Simulation summary

With r2SCAN+rVV10, we obtain for cubic CsEuCl3 an effective density of states in the valence band at 300 K of 1.1e+21 cm^-3 and a ΔE to next VB (same spin) of 0.00 eV.